DFT results

## 4H-SiC, substitutional Ni impurity at the Si site (Ni_{Si}), 4H polytype, hexagonal silicon site, q = -2, 2 unpaired spins, without phonon-carrier scattering, defect density 1e20 cm⁻³, orientation-averaged
r²SCAN + T-matrix and Boltzmann transport results
remark: this method missed its lab check on dopants that give free carriers; the defect's scattering is probably a little low; leaves out scattering by the defect's spin or reorientation
loss of lattice thermal conductivity (LTC) at 300 K: 59 %
1/κ_defective − 1/κ_pristine at 300 K: 3.4 m K/kW

## diamond (C), substitutional Pd (Pd_{C}), net magnetization 3 μB (q = -1), 2 μB (q = -2)
DD-r²SCAN results
configuration-coordinate difference ΔQ between the q = -1 and q = -2 equilibrium geometries: 1.05 amu^½ Å
ΔR_max between charge states -1 and -2: 0.10 angstrom

## alpha-Al2O3 (space group R-3c), Mg on Al's site next to interstitial H, net spin 2 μB at charge +2 and 1 μB at charge +1
DFT (r2SCAN) results
remark: it has rearranged away from the named sites; one charge is never the lowest (negative U); one charge would lose its carrier to a band; such values missed their lab check
effective phonon energy at charge +2, +2/+1 configuration coordinate: 49 meV
Franck–Condon shift dFC in charge state +1, from the geometry of charge state +2: 0.82 eV
SHR in charge state +1, from the geometry of charge state +2: 12
effective phonon energy at charge +1, +2/+1 configuration coordinate: 52 meV
emission FWHM at 0 K for electron capture in charge state +2: 0.61 eV

## a-InGaZnO (In:Ga:Zn = 4:1:1), In atom (bonded to 5 O; 2.68 Å from the defect) at an O vacancy (charge 0; the missing O was bonded to 4 In; nearest metals In at 1.8 Å, In at 2.0 Å, In at 2.4 Å, In at 2.7 Å and In at 3.6 Å)
LAK on r²SCAN geometries results
remark: such values missed their lab check, which had only other elements; a learned potential made the glass; it may ionize in a larger cell
¹¹⁵In quadrupole coupling C_Q (eQV_zz/h): 315 MHz

## HfZrO4 (space group Pc), W on Hf's site next to interstitial H, polar orthorhombic phase, Hf and Zr in alternate (001) planes, charge 0, spin 1/2, about C1 symmetry, nucleus: W with 1 H at 1.65 Å and 7 O at 2.05 to 2.22 Å, part of the defect and with the most spin
DD-PBE0 on HSE06 geometries results
net unpaired spin inside the atomic Voronoi polyhedron: 0.783 electrons

## MoB (space group I41/amd), (100) top surface, current in that plane and perpendicular to [010], single crystal with fully diffuse surfaces
r²SCAN + a Boltzmann size-effect model results
remark: not checked against measurements; its bulk resistivity comes from a calculation that missed its lab check
thin-film resistivity at 295 K and 5 nm thickness: 30.5 micro-ohm cm
thin-film resistivity at 295 K and 10 nm thickness: 23.6 micro-ohm cm
thin-film resistivity at 295 K and 20 nm thickness: 19.8 micro-ohm cm

## amorphous SiO2 with 4.1 OH per nm², band of the O-H stretch of OH bonded to Hf (the higher in wavenumber of 2 such; one mode per cell) at the reacting site before the step O-H* + O-Hf(OH)3* → (O)2Hf(OH)2* + H2O (earlier: HfCl4 binds at O-H and loses Cl as HCl, then H2O replaces the grafted group's Cl with OH, releasing HCl (three times)), 1.5 nm² cell
r²SCAN+rVV10 results
remark: one small patch, and a learned potential made the glass
mean bond distance of the stretching bonds: 0.953 angstrom
axial component of the bond's Cartesian interatomic force constant: 53.8 eV/Å²

## amorphous HfO2/amorphous In3GaZn2O8 heterostructure, added O atom (bonded to 3 Hf at 2.08 to 2.27 Å; 2.7 Å into the amorphous HfO2 from the interface) at interstitial O (charge -2; 2.7 Å into the amorphous HfO2 from the interface) in a stack
r²SCAN ΔSCF on HSE06 geometries results
remark: atoms' shifts narrowly missed their lab check; one small model of the interface; includes a wider rearrangement of the stack; atoms move off their sites
core-level shift (CLS) of O 1s from its mean binding energy inside the pristine (defect-free) amorphous HfO2: -0.50 eV

## bare anatase TiO2(001) surface, etch step CF3I(g) → CF3 (on 1 O and 1 Ti) + I (on 1 Ti), with the surface's Ti-O parted (CF3I breaking its C-I bond), 1.28 nm² supercell
ωB97M-V//r²SCAN+rVV10 results
remark: not checked against measurements; the surface is metastable, as it has a lower form
E(TS) − E(adsorbed state): 2.14 eV
TS energy relative to separated reactants: 1.36 eV
activation energy of the reverse reaction: 3.99 eV

## Si0.5Ge0.5(100)-(2×1), with one H on each dimer atom, etch step (*Ge)(*Si)(*SiH)Ge(OH) + H2O(g) + H2O(g) → (*Ge)(*SiH)Ge(OH)2 + *SiH + H2O(g) (H2O breaking the Ge-Si back bond, with a second H2O as the proton's relay), at the Ge that starts bonded to O at 1.81, Si at 2.40, Si at 2.48 and Ge at 2.45 Å, whose 2.40 Å bond breaks, 1.22 nm² cell
HSE06-D3(BJ)//r²SCAN+rVV10 results
remark: r2SCAN+rVV10 missed its lab check on barriers; one random arrangement of the alloy
E_act (adsorbed reactants → TS): 2.18 eV
barrier height relative to the separated reactants: 1.27 eV
Ea,rev (from adsorbed products): 1.30 eV

## wurtzite GaN, substitutional Ge impurity at the Ga site next to a substitutional Mn impurity at the Ga site (Ge_{Ga}–Mn_{Ga}), charge +1, spin 2, about C1 symmetry, nucleus: Ga with 4 N at 1.93 to 1.95 Å, 3.21 Å from the atom with the most spin
PBEsol on HSE06 geometries results
⁶⁹Ga quadrupole coupling constant: 2.47 MHz
net unpaired spin inside the atomic Voronoi polyhedron: 0.016 electrons

## AlN(10-10) with Al-OH and N-H surface groups, one on each top Al and N atom, reaction O-H* + WF6 → O-WF5* + HF (first ligand exchange), 0.93 nm² supercell
HSE06-D3(BJ)//r²SCAN+rVV10 results
remark: not checked against measurements; other bonds change too
binding energy before reaction (negative if bound): -1.24 eV